DFT results

Task: estimate the RPBE result for the C11b MoSi2(110) / 4 atomic planes of bcc W(110) / C11b MoSi2(110) junction (listed from the bottom up, matched at 4:10:4 surface cells, strained by up to 0.7%, each crystal's close-packed rows turned from the last one's by 4° then 4°) (remark: the same calculation in r2SCAN missed its lab check; an idealized interface).
Answer: W_a(W/top MoSi2) 3.94 J/m^2

Task: estimate the RPBE result for the fcc Ir(111) / Ir2Si-terminated MnP-type IrSi(101) junction (lowest layer listed first, 12 and 3 surface cells matched, strain within 1.8%, close-packed rows parallel) (remark: the same calculation in r2SCAN missed its lab check; an idealized interface).
Answer: W_ad (IrSi on Ir) 3.03 J/m^2